{"compound": "bismuth tellurochloride", "space_group": "#186", "method": "r2SCAN+rVV10 and r2SCAN", "remark": "signs depend on the cell's orientation", "piezoelectric constant d15 [pC/N]": 14.4, "piezoelectric constant d31 [pC/N]": 2.7, "piezoelectric constant d33 [pC/N]": 8.2}
{"compound": "enargite-type copper selenophosphate", "method": "DFT-r2SCAN", "remark": "signs depend on the cell's orientation", "piezoelectric constant d15 [pC/N]": -2.4, "piezoelectric constant d24 [pC/N]": -0.4, "piezoelectric constant d31 [pC/N]": 0.3, "piezoelectric constant d32 [pC/N]": 0.7, "piezoelectric constant d33 [pC/N]": -0.9}